crystal	space group	case	functional	remark	change in rigid work of separation per C atom relative to the pure crystal [eV]	maximum traction under rigid separation [GPa]	relative change in peak traction with respect to the pure crystal [%]
aluminium nitride	#186	decohesion at a (10-10) layer of carbon atoms substituting for nitrogen, wurtzite structure, 1.62 C per nm² or 1 per 4 primitive cells of the plane, neutral cell, cut between atomic planes 1.79 Å apart, with Al and N outermost on both sides	r²SCAN	not checked against measurements	-0.77	43.9	-1.4